Simulation summary

nitrogen vacancy (V_N) in the vicinity of the Al2SiO5/GaN(0001) interface (4.1 Å into the GaN from interface 1, the Ga face, (0001), of GaN against Al2SiO5, total charge +1, reaction: the N vacancy + H2 → 2 H on its cations) was studied in HISS + transition-state theory with a kT/h prefactor (remark: one path at one site in one model; the H2 is bound to the site; more than one step, with one saddle converged; not checked against measurements), where its log10 of the ZPE-corrected reverse rate constant in s⁻¹ at 125 °C equals -12.8 and its log10 of the ZPE-corrected reverse rate constant in s⁻¹ at 400 °C equals -2.0.
Within r²SCAN + transition-state theory with a kT/h prefactor, an O vacancy near the a-Al2O3/ZnO(11-20) interface (2.3 Å into the ZnO from interface 1, total charge 0, reaction: the O vacancy + H2 → 2 H on its cations) (remark: one path at one site in one model; more than one step, with one saddle converged; not checked against measurements) is found to have a log10 of the ZPE-corrected reverse rate constant in s⁻¹ at 125 °C of -3.7 and a log10 of the ZPE-corrected reverse rate constant in s⁻¹ at 400 °C of 3.3.